First-principles data

Compound & Symmetry & System & Theory & Remark & Substitutional energy [eV] \\
\hline
GaB$_2$P$_3$ & No. 156 & Ge$_{P}$ center (next to 1 B), 1 out of 12 & DFT (PBEsol) & doubtful & 1.20 \\
Al$_2$SeS & No. 160 & P$_{S}$ center (site 1 of 2), 1 out of 8 & PBE+D3(BJ) & - & 2.19 \\
ZrSnS4 & Imma & P substituting for S (next to 1 Sn and 2 Zr), 1 in 16 & DFT-LDA & - & 2.30 \\
CuAlSiSe$_4$ & No. 5 & Ag$_{Cu}$ center, 1 out of 6 & DFT (PBE) & - & 0.27 \\
zinc-blende GaP & No. 216 & Pb$_{Ga}$ center, 1 out of 16 & MACE-MPA-0 (machine-learned potential) & - & 2.01 \\
Hf$_3$ZrO$_8$ & No. 25 & Si$_{Hf}$ center (site 2 of 2), 1 out of 6 & SevenNet-0 (machine-learned potential) & - & 2.85 \\
RuPdSi$_4$ & No. 166 & In$_{Si}$ center (10-fold site), 1 out of 16 & PET-MAD-S 1.6 (machine-learned potential) & - & 0.84 \\
TaSiC$_2$ & No. 156 & P$_{C}$ center (site 3 of 6), 1 out of 18 & DFT (PBE) & doubtful: it includes the strain energy of another functional's geometry & 0.68 \\
rutile MgF2 & P42/mnm & Sb substituting for Mg, under +1.5% of biaxial strain in the (001) plane, 1 in 8 & DFT-LDA & doubtful: it includes the strain energy of another functional's geometry & 7.38 \\
LuVS$_4$ & No. 141 & Ti$_{V}$ center, 1 out of 6 & SevenNet-l3i5 (machine-learned potential) & - & -1.04 \\
InGaAsSb & No. 25 & Zn$_{Ga}$ center, 1 out of 8 & DFT (r2SCAN) & doubtful & 0.38 \\
CaPbMo$_2$O$_8$ & No. 82 & Ta$_{Mo}$ center (site 1 of 2), 1 out of 4 & DFT (PBEsol) & - & -0.78 \\
WMo$_2$S$_3$Se$_3$ & No. 8 & Br$_{Se}$ center (next to 3 Mo), 1 out of 9 & PET-OMat-S+D3(BJ) (machine-learned potential) & - & 0.51 \\
Ga4Al2P5N & C2 & Si substituting for Al, 1 in 6 & rev-vdW-DF2 & doubtful: it includes the strain energy of another functional's geometry & 1.64 \\
CoNi$_2$Si$_6$ & No. 71 & Mn$_{Co}$ center, 1 out of 4 & MACE-MPA-0 (machine-learned potential) & - & 0.89 \\
alpha-FeF$_3$ & - & Cl$_{F}$ center, 1 out of 24 & WC & not the ground state; doubtful: it includes the strain energy of another functional's geometry & 2.23 \\
WC-type NbN & No. 187 & C$_{N}$ center, 1-in-27 doping, with -0.5% equibiaxial strain parallel to (0001) & DFT (r2SCAN) & - & 1.81 \\
Mg$_2$Cd$_4$Se$_3$Te$_3$ & No. 156 & Sb$_{Cd}$ center (site 2 of 4), 1 out of 12 & DFT (PBE) & doubtful: it includes the strain energy of another functional's geometry & 2.15 \\
beta-MoGe$_2$ & - & Ti$_{Mo}$ center, 1 out of 9 & DFT (PBE) & - & -0.50 \\
Nb$_2$MoN$_3$ & No. 187 & Ta$_{Nb}$ center, 1 out of 8 & SevenNet-0 (machine-learned potential) & - & -0.11 \\
HfSiN$_2$O & No. 4 & In$_{Si}$ center, 1 out of 6 & DFT (r2SCAN) & - & 5.76 \\
RhPtO$_4$ & No. 65 & Bi$_{Rh}$ center, 1 out of 4 & LAK & doubtful: it includes the strain energy of another functional's geometry & 0.49 \\
MgCd$_4$O$_5$ & No. 12 & Au$_{Cd}$ center (site 2 of 2), 1 out of 12 & SevenNet-0 (machine-learned potential) & - & 2.75 \\
B2 RbI & - & Te$_{I}$ center, 1 out of 16 & MACE-MPA-0+D3(BJ) (machine-learned potential) & - & 2.57 \\
Y$_2$Sc$_2$InN$_5$ & No. 160 & Hg$_{In}$ center, 1 out of 4 & SevenNet-l3i5 (machine-learned potential) & - & 2.42 \\
GaSb & No. 156 & Cd$_{Ga}$ center, 1 out of 18 & PET-OMAD-S (machine-learned potential) & - & 0.57 \\
HfZr$_2$N$_3$ & No. 139 & Ta$_{Hf}$ center, 1 out of 5 & PET-OMat-S (machine-learned potential) & - & 1.80 \\
Cs$_2$AgSbCl$_6$ & No. 139 & Br$_{Cl}$ center, 1 out of 18 & DFT (r2SCAN) & doubtful: it includes the strain energy of another functional's geometry & 0.30 \\
ThSiS & No. 139 & As$_{Si}$ center, 1 out of 10 & MACE-MPA-0 (machine-learned potential) & - & -0.71 \\
hexagonal La2O3 & P-3m1 & Gd substituting for La, 1 in 12 & DFT (PBE) & - & 0.10 \\
alpha-Al$_2$O$_3$ & - & Ga$_{Al}$ center, 1 out of 16 & DFT (PBE) & - & 3.16 \\
thortveitite-type Y$_2$Si$_2$O$_7$ & - & Sb$_{Si}$ center, 1 out of 6 & DFT (r2SCAN) & doubtful: it includes the strain energy of another functional's geometry & 6.66 \\